{"formula": "ordered AlSb₀.₅As₀.₅", "sg": "P4̄m2", "case": "Hᵢ defect, chemically ordered alloy", "xc": "DD-RSH-CAM", "shortest H–As bond length, q = +1 [angstrom]": 1.55, "shortest H–Al bond length, q = -1 [angstrom]": 1.78}